DFT (PBE) predicts that SiO2 (space group P6_222, No. 180) has a relative energy vs. the C2/c polymorph of -27.77 meV atom⁻¹.